Simulation summary

LAK on r²SCAN geometries run on amorphous In-Zn oxide (In:Zn = 1:5), Zn atom (with a share of the trapped electrons; neighbours O at 1.94, 1.98 and 1.99 Å; nearest metal In at 2.72 Å; 2.77 Å from the defect) at interstitial H (charge -1; as a hydroxyl; nearest metals Zn at 2.4 Å, Zn at 2.4 Å, Zn at 2.6 Å, Zn at 2.8 Å and In at 2.9 Å) (remark: such values missed their lab check; a learned potential made the glass; it may ionize in a larger cell; metals trap two of the electrons, and in HSE06 such forms are almost never as stable as charge +1) finished: nuclear quadrupole coupling constant C_Q of ⁶⁷Zn = -12.3 MHz, ηQ = 0.71
HSE06 on r²SCAN geometries run on amorphous oxide of In and Zn in the atomic ratio 1:2, Zn atom (bonded to 4 O; 2.52 Å from the defect) at interstitial H (charge -1; as a hydroxyl; nearest metals Zn at 2.3 Å, Zn at 2.5 Å, In at 2.6 Å, In at 2.6 Å and In at 2.8 Å) (remark: such values missed their lab check; a learned potential made the glass; it may ionize in a larger cell; metals trap two of the electrons, and in HSE06 such forms are almost never as stable as charge +1; includes a lasting rearrangement of the glass) finished: nuclear quadrupole coupling constant C_Q of ⁶⁷Zn = -19.8 MHz
HSE06 on r²SCAN geometries run on amorphous oxide of In and Zn in the atomic ratio 1:3, Zn atom (bonded to 4 O; 3.17 Å from the defect) at interstitial H (charge -1; as a hydroxyl; nearest metals Zn at 2.5 Å, Zn at 2.6 Å, Zn at 2.7 Å, Zn at 2.7 Å and In at 2.9 Å) (remark: such values missed their lab check; a learned potential made the glass; it may ionize in a larger cell; metals trap two of the electrons, and in HSE06 such forms are almost never as stable as charge +1; includes a lasting rearrangement of the glass) finished: nuclear quadrupole coupling constant C_Q of ⁶⁷Zn = 14.9 MHz
LAK on r²SCAN geometries run on amorphous Ga-Zn oxide (Ga:Zn = 1:5), Zn atom (bonded to 4 O; 3.75 Å from the defect) at interstitial H (charge -1; as a hydroxyl; nearest metals Zn at 2.3 Å, Zn at 2.3 Å, Ga at 2.4 Å, Zn at 2.4 Å and Zn at 2.6 Å) (remark: such values missed their lab check; a learned potential made the glass; it may ionize in a larger cell; metals trap two of the electrons, and in HSE06 such forms are almost never as stable as charge +1; the sign means little, as η is near 1) finished: nuclear quadrupole coupling constant C_Q of ⁶⁷Zn = 29.4 MHz
r2SCAN meta-GGA run on amorphous oxide of Ga and Zn in the atomic ratio 1:1, Zn atom (bonded to 4 O; 2.90 Å from the defect) at an O vacancy holding two H (charge +2; as one H on metal and a hydroxyl; the missing O was bonded to 2 Ga and 1 Zn; nearest metals Ga at 1.5 Å, Zn at 2.4 Å, Ga at 2.5 Å, Zn at 3.1 Å and Zn at 3.3 Å) (remark: such values missed their lab check; a learned potential made the glass) finished: nuclear quadrupole coupling constant C_Q of ⁶⁷Zn = 21.1 MHz, ηQ = 0.37
LAK on r²SCAN geometries run on amorphous oxide of Ga and Zn in the atomic ratio 1:2, Zn atom (neighbours O at 1.93, 1.95 and 2.02 Å; H at 1.66 Å; nearest metal Zn at 2.92 Å; 1.66 Å from the defect) at an O vacancy holding one H (charge -1; as H on metal; the missing O was bonded to 1 Ga and 2 Zn; nearest metals Zn at 1.4 Å, Ga at 1.6 Å, Zn at 2.3 Å, Zn at 3.2 Å and Zn at 3.3 Å) (remark: such values missed their lab check; a learned potential made the glass; metals trap two of the electrons, and in HSE06 such forms are almost never as stable as charge +1) finished: nuclear quadrupole coupling constant C_Q of ⁶⁷Zn = -7.2 MHz, ηQ = 0.84
HSE06 on r²SCAN geometries run on amorphous In-Ga-Zn oxide (In:Ga:Zn = 2:1:3), Zn atom (bonded to 4 O; 3.65 Å from the defect) at an O vacancy (charge +2; the missing O was bonded to 1 In, 1 Ga and 2 Zn; nearest metals Zn at 2.2 Å, Ga at 2.3 Å, Zn at 2.4 Å, In at 2.6 Å and Zn at 3.4 Å) (remark: such values missed their lab check; a learned potential made the glass) finished: nuclear quadrupole coupling constant C_Q of ⁶⁷Zn = 35.4 MHz